Formula, Space group, Method, Long-time d-shell moment in the paramagnet (maximum over sites) [μB], Largest instantaneous d-electron local moment [μB], Ratio of the quasiparticle effective mass to the band mass
LaRu2Si2N, I4/mmm, PBEsol+DMFT, 0.065, 1.421, 1.108